First-principles data

AlCu2LaMg (space group I-4m2)
functional: PBEsol
lowest optical phonon at the zone centre (negative if imaginary): 103.2 cm⁻¹

Ag2AlBS4 (space group I-4), +1.5% biaxial strain in the (001) plane, other dimensions held
functional: PBEsol
energy relative to the unstrained cell: 4.688 meV/atom
mean in-plane stress, positive in tension: 2.667 GPa